First-principles data

At the DFT (PBEsol) level, monoclinic LuYSi$_2$O$_7$ (space group C2) (uniaxially strained by +2% along [001]) shows a harmonic average of the effective mass of holes over crystal directions of 2.857 m0, an E$_{strained}$ − E$_{unstrained}$ of 1.946 meV per atom and an axial stress under uniaxial loading (tensile positive) of 2.649 GPa.
At the GW (G0W0 from PBE) level, cubic Be$_2$C (space group Fm$\bar{3}$m) shows a calculated energy gap of 1.95 eV.
At the DFT (PBE) level, trigonal V$_2$CdBa$_3$O$_9$ (space group P$\bar{3}$m1) shows a calculated energy gap of 1.36 eV.
At the PBE+rVV10L level, orthorhombic Ti$_2$ZrSrBa$_2$O$_9$ (space group Cmmm) (remark: doubtful) shows a harmonic average of the effective mass of holes over crystal directions of 1.267 m0.